Computed values

Crystal & Symmetry & System & Method & Atomic volume [Å^3/atom] \\
\hline
Al$_{3}$As$_{2}$Sb & P3m1 & uniaxially strained by +1.5% along [1$\bar{1}$00] & SevenNet-l3i5 (machine-learned potential) & 25.9 \\